Simulation summary

1. AgSSeY in P2_1, No. 4: PET-MAD-S 1.6 (machine-learned potential) G_VRH 29.79 GPa, VRH-averaged elastic modulus E 77.06 GPa, Hill-averaged Poisson ratio 0.293, longitudinal wave velocity of the polycrystalline aggregate 4.302 km s⁻¹, polycrystalline transverse sound velocity 2.326 km s⁻¹, θD from the mean sound velocity 271.0 K
2. NbW2Pt3 in P4/mmm: PET-OMat-S (machine-learned potential) G_VRH 129.4 GPa, VRH-averaged elastic modulus E 331.9 GPa, elastic stiffness constant C11 494.6 GPa, elastic stiffness constant C12 95.16 GPa, elastic stiffness constant C13 170.3 GPa, elastic stiffness constant C33 423.4 GPa
3. CaCl4Sr in P4/mmm, No. 123, 1/1 superlattice: DFT-PBEsol G_VRH 13.70 GPa, VRH-averaged elastic modulus E 36.96 GPa, Hill-averaged Poisson ratio 0.348, longitudinal wave velocity of the polycrystalline aggregate 4.518 km s⁻¹, polycrystalline transverse sound velocity 2.179 km s⁻¹, θD from the mean sound velocity 246.7 K
4. S8Ti3Zr in R-3m, No. 166: GFN1-xTB (tight binding) G_VRH 16.36 GPa, VRH-averaged elastic modulus E 41.35 GPa, maximum zone-centre phonon frequency ω_max of the modelled cell 342.9 cm^-1, Hill-averaged Poisson ratio 0.264, longitudinal wave velocity of the polycrystalline aggregate 3.840 km s⁻¹, polycrystalline transverse sound velocity 2.176 km s⁻¹